Calculated properties

## TaCrSiC3 (P3m1)
PBEsol results
net magnetic moment: 0.23 μB/atom

## BiGaWO6 (P312)
r²SCAN+D3(BJ) results
formation energy: -1.98 eV/atom

## MgGeS2 (R-3m)
PBEsol results
volume: 18.6 Å³/atom

## Ba2CuAu (R3m)
PET-OMat-S (machine-learned potential) results
formation energy: -0.38 eV/atom

## barium hexafluoroplumbate (R-3)
r2SCAN results
mean electron effective mass: 0.80 m_e

## TaWIr6 (P-6m2)
r2SCAN results
density of states within about 0.2 eV of the Fermi level: 0.409 states/eV per atom

## ordered Ge0.5Si0.5C (P-6m2)
PBEsol on HSE06 bands+SOC results
electron mobility at 300 K (mean over directions): 176.1 cm²/(V s)
electron mobility at 300 K (in the basal plane): 238.4 cm²/(V s)
electron mobility at 300 K (along c): 51.34 cm²/(V s)
hole mobility at 300 K (mean over directions): 65.72 cm²/(V s)
hole mobility at 300 K (in the basal plane): 91.67 cm²/(V s)
hole mobility at 300 K (along c): 13.84 cm²/(V s)

## Mo2Co3Cu (P-6m2)
AM05 results
density of states within about 0.2 eV of the Fermi level: 1.099 states/eV per atom
spin polarisation near the Fermi level: -2.98 %
largest spin moment on one atom: 0.812 μB